1. hexagonal Gd2O3 (space group P-3m1): PET-OMat-S (machine-learned potential) lowest ω_opt(Γ) (< 0 if imaginary) 97.96 1/cm
2. rock-salt AgCl (space group Fm-3m), +4.5% shear strain between [001] and [110]: PBEsol lowest ω_opt(Γ) (< 0 if imaginary) 109.2 1/cm, ε∞ (isotropic average) 5.479, polarization-averaged long-wavelength refractive index 2.341 [experiment: unstrained AgCl (Fm-3m): refractive index 2 (rounded); unstrained AgCl (NaCl type, Fm-3m): electronic permittivity 4.01]
3. cubic antiperovskite Ca3SbN, under uniaxial strain of -2% in the [110] direction: PET-OMat-S (machine-learned potential) lowest ω_opt(Γ) (< 0 if imaginary) 102.3 1/cm
4. CoCuAg (space group #156): PET-OMat-S (machine-learned potential) (remark: not the ground state) lowest ω_opt(Γ) (< 0 if imaginary) 73.45 1/cm